DFT results

formula & space group & functional & result \\
\hline
V$_3$OI$_7$ & P3m1 & r2SCAN+U+rVV10 & monolayer total magnetic moment 6 μB per formula unit; out-of-plane distance between a layer's outermost nuclei 3.36 Å; monolayer strain on release from the crystal 0.0 %; interlayer d-spacing of the bulk 6.77 Å; shortest distance between atoms in adjacent layers 4.06 Å \\
Ca$_3$LaNi$_2$ & C2/m & r2SCAN+rVV10 & monolayer total magnetic moment 0.57 μB per formula unit; out-of-plane distance between a layer's outermost nuclei 4.88 Å; interlayer d-spacing of the bulk 7.28 Å; shortest distance between atoms in adjacent layers 3.91 Å \\
CuBrCl$_4$ & C2/c & r2SCAN+rVV10 & monolayer total magnetic moment 2 μB per formula unit; out-of-plane distance between a layer's outermost nuclei 5.18 Å; interlayer d-spacing of the bulk 7.90 Å; shortest distance between atoms in adjacent layers 3.28 Å \\
MgNi$_3$F$_8$ & R$\bar{3}$m & r2SCAN+U+rVV10 & monolayer total magnetic moment 6 μB per formula unit; out-of-plane distance between a layer's outermost nuclei 1.96 Å; monolayer strain on release from the crystal -0.9 %; interlayer d-spacing of the bulk 4.09 Å; shortest distance between atoms in adjacent layers 2.81 Å \\
MnCr$_2$Se$_6$ & C2/m & r2SCAN+rVV10 & monolayer total magnetic moment 7.66 μB per formula unit; out-of-plane distance between a layer's outermost nuclei 3.12 Å; interlayer d-spacing of the bulk 5.68 Å; shortest distance between atoms in adjacent layers 3.48 Å \\
EuV2O2F8 & P-1 & r2SCAN+rVV10 & monolayer total magnetic moment 7 μB per formula unit; out-of-plane distance between a layer's outermost nuclei 6.31 Å; interlayer d-spacing of the bulk 6.36 Å; shortest distance between atoms in adjacent layers 2.69 Å \\